Calculated properties

| crystal | symmetry | system | functional | density of states within about 0.2 eV of the Fermi energy [states/eV per atom] |
|---|---|---|---|---|
| (110) GeHgSb2 surface | #122 | 6.7 Å thin film | GGA-PBEsol | 0.226 |
| CoGeTi | - | (10-10) film, around 10 Å in thickness, indices relative to the ordered structure's axes, outermost Co exchanged for Ni | r²SCAN | 0.937 |
| Hf3Se2 | #139 | sheet, 2 ML | HSE06+D3(BJ) | 0.239 |
| (101) Ni3TiZn2 surface | #123 | 10.5 Å thin film | DFT-LDA | 0.771 |
| HfNb2Ta2 | #166 | - | BEEF-vdW | 1.393 |
| (11-20) C2FSc4 surface | #166 | 8.2 Å thin film | GGA-PBEsol | 0.702 |
| (001) Ag2Te3 surface | #71 | 14.9 Å thin film | GGA-PBEsol | 0.306 |
| (0001) C40 tantalum digermanide surface | #181 | 4.5 Å thin film | GGA-PBEsol | 0.647 |